zinc-blende AsGa (F-43m), Te–Mg complex (Te_As–Mg_Ga), charge 0, atom: Te with 3 Ga at 2.65 Å and 1 Mg at 2.75 Å, part of the defect | r2SCAN ΔSCF (remark: such values missed their lab check, which had only other elements; one k-point can split like atoms by about 0.3 eV) | Te 3d core-level shift with respect to Te_As in the +1 charge state -0.47 eV | initial-state contribution to the Te 3d core-level shift relative to substitutional Te on the As site in charge state +1 -0.57 eV | final-state contribution to the Te 3d core-level shift relative to Te on the As site in charge state +1 0.10 eV